{"formula": "Ca2AlTaO6", "sg": "Fm-3m", "xc": "HSE", "remark": "without LO-TO splitting", "highest phonon wavenumber at q = 0 (without LO–TO splitting) [cm-1]": 936}
{"formula": "Hf2Pd3Ag", "sg": "P4mm", "xc": "r²SCAN", "unit cell dimension a [Å]": 3.443, "length of lattice vector c [Å]": 8.705, "calculated density [g/cc]": 12.62, "average nearest-neighbour interatomic distance [Å]": 2.791, "mean bond length at the Hf site for 10-fold coordination [Å]": 2.843}
{"formula": "GaAl4P2As3", "sg": "R3m", "xc": "r²SCAN", "ΔE_f [eV per atom]": -0.63}
{"formula": "Ca2N2F", "sg": "C2/c", "case": "biaxial ε_∥ = +1%, (001) plane", "xc": "r2SCAN-L", "density of states within about 0.2 eV of the Fermi energy [states/eV per atom]": 0.286}
{"formula": "SrAg5", "sg": "F-43m", "case": "1 GPa", "xc": "GGA-PBEsol", "lowest optical phonon frequency at Γ (imaginary shown as negative) [cm-1]": 54.72}
{"formula": "B3N2P", "sg": "Imm2", "case": "biaxial ε_∥ = +2.4%, (100) plane", "xc": "r²SCAN", "elastic strain energy [meV per atom]": 19.38, "avg. in-plane stress (+ = tension) [GPa]": 16.45}
{"formula": "WCo4Al3", "sg": "I4/mmm", "case": "constrained to the WRu4Al3 lattice", "xc": "GGA-PBEsol", "lowest optical phonon frequency at Γ (imaginary shown as negative) [cm-1]": 140.4}
{"formula": "H3SBr", "sg": "R3m", "case": "under uniaxial strain of -3% in the [1-100] direction", "xc": "PET-OMat-S+D3(BJ) (machine-learned potential)", "remark": "without LO-TO splitting", "highest phonon wavenumber at q = 0 (without LO–TO splitting) [cm-1]": 2096}
{"formula": "SiO2", "sg": "P6_322", "case": "+2.25% shear, axes [11-20] and [1-100]", "xc": "WC", "elastic strain energy [meV per atom]": -1.157, "shearing stress [GPa]": 0.863}
{"formula": "GeSi2", "sg": "P3m1", "case": "under uniaxial strain of -2.4% in the [0001] direction", "xc": "HSEsol", "calculated bandgap [eV]": 0.80}
{"formula": "Mg3Cd2O5", "sg": "Immm", "xc": "GGA-PBEsol", "remark": "without LO-TO splitting", "highest phonon wavenumber at q = 0 (without LO–TO splitting) [cm-1]": 559}
{"formula": "Cd2Zn", "sg": "C2/m", "xc": "r²SCAN", "density of states within about 0.2 eV of the Fermi energy [states/eV per atom]": 0.299}